Calculated properties

| formula | case | functional | remark | aluminum-27 nuclear quadrupole coupling eQV_zz/h [MHz] | site spin magnetisation (Voronoi-cell integration) [electrons] |
|---|---|---|---|---|---|
| AlN | As_{Al} center, charge +1, spin 1/2, about Cs symmetry, nucleus: Al with 4 N at 1.88 to 1.90 Å, 4.68 Å from the atom with the most spin, mean of 2 alike | PBEsol on HSE06 geometries | this charge is never the stable one | 1.87 | 0.003 |
| corundum (Al₂O₃) | (V_{O}–Ge_{Al}) defect complex, charge -2, spin 1/2, about C1 symmetry, nucleus: Al with 5 O at 1.87 to 2.05 Å, 2.34 Å from the atom with the most spin | PBEsol on HSE06 geometries | - | -15.2 | 0.044 |